HfSiO4 (I41/amd), Co on Hf's site, charge -1, spin 2, about C2v symmetry, nucleus: Co with 6 O at 2.03 to 2.12 Å, part of the defect and with the most spin by HSE06 hybrid DFT (remark: transition-metal guests' couplings missed their lab check; the orbital term is left out, and may be large) → A_iso(⁵⁹Co) -171 MHz, ⁵⁹Co dipolar hyperfine term A_dip (A∥ = A_iso + 2A_dip) 47.5 MHz